Calculated properties

crystal & symmetry & theory & result \\
\hline
MgZn$_{2}$Se$_{3}$ & Cmc2$_{1}$ & DFT (PBEsol) & volume 24 Å³/atom \\
BaAg$_{2}$GeS$_{4}$ & I222 & WC & calculated minimum direct band gap 0.793 eV \\